{"formula": "Cu2WTe4", "sg": "P-42c", "xc": "r2SCAN+rVV10", "shear modulus [GPa]": 18, "E-modulus [GPa]": 45}
{"formula": "Mg6Hf9N16", "sg": "I-42m", "case": "(112) face", "xc": "DFT (r2SCAN)", "γ_surf [J m-2]": 1.70}
{"formula": "Ti7In2Ga2B8", "sg": "P-6m2", "xc": "DFT (r2SCAN)", "shear modulus [GPa]": 109, "E-modulus [GPa]": 267}
{"formula": "Li2ZnSiSe4", "sg": "Pmn21", "xc": "r2SCAN+rVV10", "B_0 [GPa]": 42}
{"formula": "ScZr7Ni4Pd4Sn8", "sg": "Imm2", "xc": "DFT (r2SCAN)", "V/N [A^3/atom]": 20.3}
{"formula": "Al3HS4", "sg": "C2", "xc": "DFT (r2SCAN)", "V/N [A^3/atom]": 21.0}
{"formula": "CuAl2PN4", "sg": "I-42m", "case": "(101) face", "xc": "DFT (r2SCAN)", "remark": "may be polar", "γ_surf [J m-2]": 2.59}
{"formula": "Cs2NaInBi2", "sg": "Ibam", "xc": "r2SCAN+rVV10", "formation energy [eV/atom]": -0.57}